Calculated properties

According to DFT-r2SCAN, Li2Ac3OsO9 (space group #164) has a calculated Eg^SOC of 0.00 eV. According to DFT-r2SCAN, Ti3CuO (space group #63) has a mean net atomic charge of Ti from Bader analysis of 1.11 e, a mean net atomic charge of Cu from Bader analysis of -1.82 e and a mean net atomic charge of O from Bader analysis of -1.52 e. At the DFT-HSE06 level, Na3O(NO2) (space group #108) shows a calculated direct band gap of 2.38 eV and a calculated Eg^SOC of 2.38 eV. According to DFT-r2SCAN, Cu8Au (space group #139) has an E_f of -0.01 eV atom⁻¹. According to DFT-r2SCAN, Ba4AuN (space group Cmcm) has a C11 of 22.0 GPa, a C12 of 7.9 GPa, a C13 of 13.1 GPa, a C22 of 20.9 GPa, a C23 of 12.8 GPa and a C33 of 26.5 GPa. At the DFT-r2SCAN level, AuGeTeO6 (space group #15) shows a first-order pressure coefficient of the electronic gap of 15.1 meV/GPa, a calculated band gap volume deformation potential of -1.52 eV, a calculated volume deformation potential of the minimum direct band gap of -1.52 eV, a d ln M/d ln V of -0.48 and a bulk modulus −V(∂P/∂V) of 101 GPa. According to DFT-r2SCAN, WFePd6 (space group P4/mmm) has a Fe spin moment magnitude (with SOC) of 3.49 μ_B. According to DFT-r2SCAN, CaScPt2Al (space group #119) has a calculated Eg^SOC of 0.00 eV.